Simulation summary

According to PET-OMAD-S (machine-learned potential), CdAsP (I212121) has an average volume per atom of 23.2 Å³/atom.